Simulation summary

Task: estimate the DD-PBE0 on HSE06 geometries result for C on Si's site next to Sc on Si's site in 4H-SiC in P63mc (4H polytype, charge 0, spin 1/2, on the hexagonal site of Si and the quasi-cubic site of Si, about Cs symmetry).
Answer: total carbon spin population 0.94 electrons, total scandium spin population 0.01 electrons and total silicon spin population 0.05 electrons